We ran DFT (r2SCAN) on the (100) surface of Bi2Sn2O7 [P212121] and found that its E_surf is 1.0 J m⁻². We ran r2SCAN+U on Ag2Zn2Fe(PO4)3 [P21] and found that its V/N is 14 Å³ per atom. We ran r2SCANh on SrHgTi2O6 [P42mc] and found that its V/N is 12 Å³ per atom. We ran DD-r2SCANH with spin-orbit coupling on La3YO6 [R-3] and found that its Eg^dir − Eg (DD-r2SCANH) is 0.00 eV. We ran DFT (r2SCAN) on Mg2Zr5O12 [P-1] (temperature: 300) and found that its c-axis lattice thermal conductivity at 300 K from the Boltzmann transport equation with r2SCAN is 3.46 W/m-K. When AsP [P3m1] is calculated with r2SCAN+D4, the B0 is 29 GPa. We ran DFT (r2SCAN) on Zr2MnNi3Sb3 [Imm2] and found that its V/N is 19 Å³ per atom. When K2Al4GeSiAs2 (0001) [P3m1] is calculated with r2SCAN+rVV10 (remark: may be polar), the E_surf is 0.6 J m⁻². We ran DFT (r2SCAN) on Ba3SrCa4 [Im-3m] and found that its E_f is 0.0 eV/atom. We ran r2SCAN+U on MgWOF5 [P4] and found that its ρ is 4.62 g/cm^3 and its decomposition energy ΔEd (compound minus competing phases) is 23 meV atom⁻¹. When beta-NaFeO2-type ZnGeN2 is calculated with hybrid DFT (HSE06), the theoretical VBM–CBM gap is 3.3 eV. When ZnGeN2 (Pna21) is measured, the band gap is 3.4 eV (vapor-liquid-solid grown, photoluminescence). We ran phonons at Γ and the response to a field (r2SCAN+rVV10) on Hg2BeTe3 [Cc] (temperature: 900, bands: hse06, carriers: electrons, doping: 19) and found that its low-frequency dielectric constant used as input to AMSET is 17.3 and its polar phonon effective energy ħω_eff is 12 meV. When MgPo [R-3m] (temperature: 900, bands: hse06, carriers: electrons, doping: 19) is calculated with AMSET without the carriers' screening of phonons (r2SCAN's bands fitted to HSE06's, with spin-orbit coupling), the μe (AMSET, 900 K) is 52 cm²/(V s), the second-best-axis μn at 900 K computed with AMSET is 55 cm²/(V s), the relative contribution of polar optical phonons to electron scattering in the pure crystal at 900 K is 95 %, the polar optical phonon scattering rate of electrons in the pure crystal at 900 K is 145.0 per ps, the electron mobility at n = 10¹⁹ cm⁻³ and 900 K (AMSET) is 46 cm²/(V s) and the electrical conductivity at an electron concentration of 10¹⁹ cm⁻³ and 900 K (AMSET) is 88 S/cm. When Na2AgAuSe2 [C2/m] is calculated with DFT (r2SCAN), the ρ is 5.29 g/cm^3, the decomposition energy ΔEd (compound minus competing phases) is 37 meV atom⁻¹ and the atomisation energy per atom is 2.95 eV/atom. We ran r2SCAN+rVV10 on ScTa2S6 [P-31m] and found that its largest atomic magnetic moment is 0.24 Bohr magnetons, its μ0M is 0.06 T, its magnitude of the spin polarization at the Fermi level is 91 % and its energetic preference for ferromagnetism over the lowest-lying alternative ordering is 12 meV per magnetic atom. When Pb2MgWO6 [Pnma] (temperature: 300) is calculated with Boltzmann equation in r2SCAN, the avg. lattice thermal conductivity (LTC) at 300 K with the r2SCAN meta-GGA is 1.17 W/m-K, the lowest directional κL at 300 K (r2SCAN, phonon BTE) is 0.89 W/m-K, the max/min LTC anisotropy at 300 K (DFT-r2SCAN + BTE) is 1.67, the mean relative phonon linewidth at 300 K (BTE, r2SCAN) is 6.70 % and the wave-like tunneling fraction of the lattice thermal conductivity at 300 K from the Boltzmann transport equation with r2SCAN is 45.00 %. When YBiGaSbO7 [Imma] is calculated with DFT (r2SCAN), the E_f is -2.2 eV/atom. When CsInSi7Te12 [P1] is calculated with DFT (PBEsol), the E_f is -0.1 eV/atom. When NbMnB4 [Immm] is calculated with DFT (r2SCAN), the elastic shear modulus is 176 GPa and the Young's modulus E is 420 GPa. We ran DFT (PBEsol) on Zr2CN [Fd-3m] (wavelength: 633, thickness: 10) and found that its CIELAB a* − b* is 27. We ran DFT (r2SCAN) on NaSr4Sc2B8O18ICl2 [P42nm] and found that its net magnetic moment μ is 0.0 μB/atom. When Rb2CuZnSiAs3 (010) [Pm] is calculated with r2SCAN+rVV10 (remark: may be polar), the E_surf is 0.7 J m⁻². When Zr3B2C2 [R-3m] is calculated with phonons alone in r2SCAN, at 300 K, the electronic mean free path ℓ at T = 300 K calculated with r²SCAN is 19.6 nm. When LiTiPdIn [F-43m] (temperature: 300) is calculated with DFT (r2SCAN), the largest principal value of the r2SCAN BTE lattice thermal conductivity tensor at 300 K is 8.54 W/m-K, the Tr(κL)/3 of the isotopically pure material at 300 K (BTE, r2SCAN functional) is 8.75 W/m-K, the four-phonon scattering rate of heat-carrying phonons normalized to their total rate at 300 K (Boltzmann equation, r2SCAN functional) is 8.1 %, the Λ at κ_cum/κL = 0.5 (r2SCAN phonon BTE, 300 K) is 69.5 nm, the aa component of the lattice thermal conductivity tensor at 300 K (BTE with r2SCAN force constants) is 8.54 W/m-K and the lattice thermal cond. κ_latt ∥ b (T = 300 K, r2SCAN, Boltzmann eq.) is 8.54 W/m-K.